Simulation summary

At the r²SCAN+rVV10//rev-vdW-DF2 level, H2O2* → OOH* + H* on Ir(111) precovered with 1.9 hfac nm⁻² (1.61 nm² cell, hfac: hexafluoroacetylacetonate) (remark: the same calculation in rev-vdW-DF2 missed its lab check on clean surfaces' barriers; an adsorbed state may be short-lived; the barrier may be far too high, as the path may not begin at the reactant's lowest pose; only an estimate, as no saddle converged; a reactant or product has no intact minimum; further bonds break past the saddle) shows an energy barrier for the surface reaction from the adsorbed initial state of 0.77 eV. At the r²SCAN level, Hf_Si-S_O in low quartz (SiO2) (in its lowest form at each charge) (remark: not checked against measurements) shows a (+1/0) level relative to the valence band maximum of 1.34 eV, a dε(+1/0)/dP, referenced to the VBM of 97 meV/GPa and a pressure coefficient of the depth of the (+1/0) charge transition level below the conduction band edge of -4 meV/GPa.